When Mg$_{2}$FeOsO$_{6}$ in No. 146 is calculated with r²SCAN, the E$_{form}$ is -1.99 eV per atom.
When CdSbAsO$_{6}$ in No. 149 is calculated with r²SCAN+rVV10, the E$_{form}$ is -1.52 eV per atom.
When GaGe$_{3}$O$_{6}$ in No. 31 is calculated with r²SCAN, the E$_{form}$ is -1.66 eV per atom.
We ran r²SCAN+rVV10 on indium monochloride in No. 146 and found that its E$_{form}$ is -0.99 eV per atom. As measured, InCl (P213) has a formation enthalpy of -186.2 kJ/mol (298.15 K).
When LuZnSi in P-6m2 is calculated with r²SCAN, the E$_{form}$ is -0.62 eV per atom.
When Sr3Bi2 in P-3m1 is calculated with r²SCAN+rVV10, the E$_{form}$ is -1.09 eV per atom.
We ran r²SCAN on Cs3LiBS4 in C2/m and found that its E$_{form}$ is -1.18 eV per atom.
We ran r²SCAN+U on Fe$_{2}$O(PO$_{4}$) in No. 15 and found that its E$_{form}$ is -2.08 eV per atom.